Computed values

At the binary-encounter-Bethe (BEB) theory on G0W0 levels//ωB97X-D3(BJ) level, gaseous HCOCl (name: formyl chloride) (remark: not checked against measurements) shows a total electron-impact ionization cross section at 100 eV of 6.64 Å², a total electron-impact ionization cross section at 200 eV of 5.42 Å², a total electron-impact ionization cross section at 500 eV of 3.25 Å² and a total electron-impact ionization cross section at 1000 eV of 1.98 Å².
At the binary-encounter-Bethe (BEB) theory on G0W0 levels//ωB97X-D3(BJ) level, gaseous HfHCl3 (name: trichlorohydridohafnium) (remark: not checked against measurements) shows a total electron-impact ionization cross section at 100 eV of 13.8 Å², a total electron-impact ionization cross section at 200 eV of 10.6 Å², a total electron-impact ionization cross section at 500 eV of 6.11 Å² and a total electron-impact ionization cross section at 1000 eV of 3.67 Å².
According to binary-encounter-Bethe (BEB) theory on G0W0 levels//ωB97X-D3(BJ), gaseous AlHMeCl (name: chlorohydrido(methyl)aluminium) (remark: not checked against measurements) has a total electron-impact ionization cross section at 100 eV of 9.51 Å², a total electron-impact ionization cross section at 200 eV of 7.19 Å², a total electron-impact ionization cross section at 500 eV of 4.06 Å² and a total electron-impact ionization cross section at 1000 eV of 2.42 Å².
According to binary-encounter-Bethe (BEB) theory on G0W0 levels//ωB97X-D3(BJ), gaseous SF (name: sulfur monofluoride) (remark: not checked against measurements) has a total electron-impact ionization cross section at 100 eV of 4.48 Å², a total electron-impact ionization cross section at 200 eV of 3.70 Å², a total electron-impact ionization cross section at 500 eV of 2.26 Å² and a total electron-impact ionization cross section at 1000 eV of 1.39 Å².
At the binary-encounter-Bethe (BEB) theory on G0W0 levels//ωB97X-D3(BJ) level, gaseous ScCl3(NMe3) (name: trichloro(trimethylamine)scandium) (remark: not checked against measurements) shows a total electron-impact ionization cross section at 100 eV of 23.9 Å², a total electron-impact ionization cross section at 200 eV of 18.7 Å², a total electron-impact ionization cross section at 500 eV of 10.9 Å² and a total electron-impact ionization cross section at 1000 eV of 6.55 Å².
At the binary-encounter-Bethe (BEB) theory on G0W0 levels//ωB97X-D3(BJ) level, gaseous AlBrI2 (name: bromodiiodoaluminium) (remark: not checked against measurements) shows a total electron-impact ionization cross section at 100 eV of 15.9 Å², a total electron-impact ionization cross section at 200 eV of 11.5 Å², a total electron-impact ionization cross section at 500 eV of 6.25 Å² and a total electron-impact ionization cross section at 1000 eV of 3.67 Å².
At the binary-encounter-Bethe (BEB) theory on G0W0 levels//ωB97X-D3(BJ) level, gaseous SiH3(OCH2CF3) (name: (2,2,2-trifluoroethoxy)silane) (remark: not checked against measurements) shows a total electron-impact ionization cross section at 100 eV of 12.6 Å², a total electron-impact ionization cross section at 200 eV of 10.9 Å², a total electron-impact ionization cross section at 500 eV of 6.86 Å² and a total electron-impact ionization cross section at 1000 eV of 4.28 Å².
At the binary-encounter-Bethe (BEB) theory on G0W0 levels//ωB97X-D3(BJ) level, gaseous Ta(CF3)Cl4 (name: tetrachloro(trifluoromethyl)tantalum) (remark: not checked against measurements) shows a total electron-impact ionization cross section at 100 eV of 21.5 Å², a total electron-impact ionization cross section at 200 eV of 17.6 Å², a total electron-impact ionization cross section at 500 eV of 10.7 Å² and a total electron-impact ionization cross section at 1000 eV of 6.55 Å².